| Formula | Space group | Case | Method | Remark | ¹⁷⁷Hf isotropic hyperfine parameter a_iso [MHz] | Axial part (A∥ − A_iso)/2 of the ¹⁷⁷Hf hyperfine tensor [MHz] |
|---|---|---|---|---|---|---|
| monoclinic HfO2 | P21/c | (La(Hf) + La(Hf)) complex, charge -1, spin 1/2, about C1 symmetry, nucleus: Hf with 7 O at 2.05 to 2.24 Å, 2.15 Å from the atom with the most spin | r2SCAN on HSE06 geometries | this charge is never the stable one; the isotropic part lacks core polarization | -18.3 | -0.64 |